According to r²SCAN and r²SCAN+rVV10, As2TeSe2 in #160 (remark: signs depend on the cell's orientation) has a r51^el of -1.25 pm/V, a r33^el of -3.52 pm/V, a r22^el of -1.08 pm/V and a r13^el of -0.59 pm/V.

At the r²SCAN and r²SCAN+rVV10 level, CuGaI4 in #82 (remark: signs depend on the cell's orientation) shows a r41^el of 3.29 pm/V, a r63^el of 3.61 pm/V, a r13^el of -2.50 pm/V and a r51^el of -2.28 pm/V.

At the r²SCAN and r²SCAN+rVV10 level, Ba2YAlS5 in Cmc21 (remark: signs depend on the cell's orientation) shows a r23^el of -0.57 pm/V, a r42^el of -0.58 pm/V, a r33^el of -0.43 pm/V, a r13^el of 0.39 pm/V and a r51^el of 0.41 pm/V.

At the r²SCAN level, CaIn2ZrO6 in R3 (remark: signs depend on the cell's orientation) shows a r33^el of 0.07 pm/V, a r11^el of -0.44 pm/V, a r13^el of -0.04 pm/V, a r51^el of -0.04 pm/V, a r41^el of 0.00 pm/V and a r22^el of -0.25 pm/V.

At the r²SCAN level, Ag2CdSiSe2S2 in #42 (remark: signs depend on the cell's orientation) shows a r51^el of 0.77 pm/V, a r23^el of -1.51 pm/V, a r42^el of -1.54 pm/V, a r13^el of 0.81 pm/V and a r33^el of -0.22 pm/V.

According to r²SCAN, Ba4Ti11O26 in P1 (remark: signs depend on the cell's orientation) has a r61^el of -0.12 pm/V, a r23^el of -0.25 pm/V, a r33^el of -0.24 pm/V, a r13^el of -0.20 pm/V, a r11^el of 0.10 pm/V and a r21^el of 0.05 pm/V.

At the r²SCAN level, TiIrZnAl in #216 (remark: signs depend on the cell's orientation) shows a r41^el of 1.17 pm/V.

According to r²SCAN, aluminogermanate sodalite Li4Al3Ge3O12Cl (remark: signs depend on the cell's orientation) has a r41^el of -0.34 pm/V.

According to r²SCAN, CaY2HfO6 in #146 (remark: signs depend on the cell's orientation) has a r13^el of -0.13 pm/V, a r11^el of -0.18 pm/V, a r33^el of 0.06 pm/V, a r51^el of -0.14 pm/V, a r22^el of 0.00 pm/V and a r41^el of 0.00 pm/V.

At the r²SCAN and r²SCAN+rVV10 level, chalcopyrite MgSnAs2 in #122 (remark: signs depend on the cell's orientation) shows a r63^el of -4.89 pm/V and a r41^el of -4.53 pm/V.

According to r²SCAN and r²SCAN+rVV10, wurtzite ZnTe in P63mc (remark: signs depend on the cell's orientation) has a r33^el of -3.99 pm/V, a r13^el of 1.46 pm/V and a r51^el of 1.43 pm/V.

At the r²SCAN level, Hf3O3N2 in Cm (remark: signs depend on the cell's orientation) shows a r23^el of 0.36 pm/V, a r53^el of -0.67 pm/V, a r11^el of 0.42 pm/V, a r31^el of -0.65 pm/V, a r42^el of 0.38 pm/V and a r62^el of 0.41 pm/V.

At the r²SCAN and r²SCAN+rVV10 level, TlSbP2S6 in #4 (remark: signs depend on the cell's orientation) shows a r22^el of -4.62 pm/V, a r61^el of -0.69 pm/V, a r12^el of -0.68 pm/V, a r52^el of 0.64 pm/V, a r41^el of 0.69 pm/V and a r63^el of 0.69 pm/V.

At the r²SCAN level, hexagonal YGaO3 in #185 (remark: signs depend on the cell's orientation) shows a r33^el of -0.20 pm/V, a r51^el of 0.12 pm/V and a r13^el of 0.12 pm/V.

According to r²SCAN, ZnBeS2 in #160 (remark: signs depend on the cell's orientation) has a r33^el of -1.09 pm/V, a r22^el of 0.58 pm/V, a r51^el of 0.34 pm/V and a r13^el of 0.35 pm/V.

According to r²SCAN, Cu3NbTeSe3 in #160 (remark: signs depend on the cell's orientation) has a r33^el of -1.48 pm/V, a r13^el of 1.00 pm/V, a r51^el of 0.97 pm/V and a r22^el of 0.40 pm/V.

According to r²SCAN, RbSnIO6 in #182 (remark: signs depend on the cell's orientation) has a r41^el of 0.00 pm/V.

At the r²SCAN and r²SCAN+rVV10 level, SiP2Se6 in #146 (remark: signs depend on the cell's orientation) shows a r22^el of 2.41 pm/V, a r33^el of 1.20 pm/V, a r41^el of 0.00 pm/V, a r11^el of 0.08 pm/V, a r13^el of -0.02 pm/V and a r51^el of -0.03 pm/V.

At the r²SCAN and r²SCAN+rVV10 level, ZrSeS in #156 (remark: signs depend on the cell's orientation) shows a r51^el of -0.91 pm/V, a r22^el of -2.10 pm/V, a r33^el of 2.43 pm/V and a r13^el of -0.45 pm/V.

According to r²SCAN, La3AlO6 in Cmc21 (remark: signs depend on the cell's orientation) has a r51^el of -0.33 pm/V, a r13^el of -0.33 pm/V, a r23^el of -0.15 pm/V, a r33^el of 0.40 pm/V and a r42^el of -0.15 pm/V.

According to r²SCAN and r²SCAN+rVV10, GeSe2 in #43 (remark: signs depend on the cell's orientation) has a r51^el of 4.89 pm/V, a r13^el of 4.23 pm/V, a r33^el of 1.78 pm/V, a r23^el of -1.50 pm/V and a r42^el of -1.75 pm/V.

At the r²SCAN level, MgZn4O5 in P3m1 (remark: signs depend on the cell's orientation) shows a r33^el of -3.39 pm/V, a r13^el of 1.24 pm/V, a r51^el of 1.25 pm/V and a r22^el of -0.19 pm/V.

According to r²SCAN, Cu3TaTe2S2 in #35 (remark: signs depend on the cell's orientation) has a r51^el of -1.73 pm/V, a r33^el of 1.74 pm/V, a r13^el of -1.51 pm/V, a r23^el of 0.37 pm/V and a r42^el of 0.37 pm/V.

According to r²SCAN, Al2Sn2S5 in #33 (remark: signs depend on the cell's orientation) has a r33^el of -1.72 pm/V, a r23^el of -1.09 pm/V, a r42^el of -0.99 pm/V, a r51^el of 0.08 pm/V and a r13^el of 0.09 pm/V.